Computed values

| Compound | Space group | Case | Method | Remark | Defect formation enthalpy ΔH_f [eV] |
|---|---|---|---|---|---|
| BaPtGa3 | I4mm | neutral Ga-on-Pt antisite, 25-atom cell, from the pure elements | optB88-vdW | doubtful: it includes the strain energy of another functional's geometry | 1.03 |
| orthorhombic ZnBeTe₂ | Pmc2₁ | neutral Zn-on-Te antisite defect (site 1 of 2), pure-element reservoirs, 32-atom supercell | SCAN+rVV10 | doubtful: it includes the strain energy of another functional's geometry | 4.17 |